| Crystal | Theory | Remark | Result |
|---|---|---|---|
| Ni in place of one Nb atom 3.3 Å below the Si-terminated NbSi2(10-12) surface | r2SCAN+rVV10 on rescaled rev-vdW-DF2 geometries | the same calculation in rev-vdW-DF2 missed its lab check on pure metals | substitution energy (Ni taken from ferromagnetic solid Ni, Nb returned to solid Nb) 2.01 eV; segregation energy (from the like site 4.1 Å deep, negative if this site is favored) -0.65 eV |
| surface-bound SiF$_{3}$N(CH$_{3}$)$_{2}$ on silicon-terminated CoSi$_{2}$(111) | detailed balance with unit sticking on r2SCAN+rVV10//rev-vdW-DF2 | the same calculation in rev-vdW-DF2 missed its lab check on binding energies | log10 of the desorption rate constant in s⁻¹ (200 °C) 11.4; log10 of the desorption rate constant in s⁻¹ (300 °C) 12.4; log10 of the desorption rate constant in s⁻¹ (400 °C) 13.0 |